Simulation summary

- V substituting for Ir in amorphous Ir45Ta55, mean of the per-site values: RPBE on r²SCAN geometries (remark: not checked against measurements; a learned potential made the glass; some hops end in hardly any well; only 2 sites gave a value; sites were chosen for an easy hop of the host's atom) hopping barrier to a neighbouring vacant Ir site 0.79 eV